Au1 Bi3 Co1 Cu1 (P-3m1)
functional: MACE-MPA-0 (machine-learned potential)
Voigt–Reuss–Hill shear modulus: 24.94 GPa
VRH Young's modulus: 66.77 GPa
C11: 96.75 GPa
C12: 56.88 GPa
C13: 50.76 GPa
C33: 111.7 GPa

C6H5NO3 (P2_1/m), at 1 GPa
functional: HSE06+D3
electron effective mass m*: 2.27 m₀

UPdCu4 (F-43m)
functional: r2SCAN0
remark: doubtful
calculated Eg (direct): 1.356 eV

Ag1 Nb1 (P4/nmm)
functional: GGA-PBEsol
C13: 106.5 GPa
C33: 226.8 GPa
C44: 74.90 GPa
Poisson's ratio (Hill): 0.349

NiRh7Pd2 (C2)
functional: PET-OMat-S (machine-learned potential)
volume per atom: 14.0 Å³/atom

BaLa2O4 (Cmcm)
functional: r²SCAN
calculated Eg (direct): 3.135 eV

Nb4W5Mo (P4/mmm), -0.8% uniaxial strain along [100]
functional: PET-OMat-S (machine-learned potential)
volume per atom: 16.8 Å³/atom

Ca2 Ga4 Na1 (Immm), -2.25% biaxial strain in the (100) plane
functional: GGA-PBEsol
remark: doubtful
E_strained − E_unstrained: 6.740 meV per atom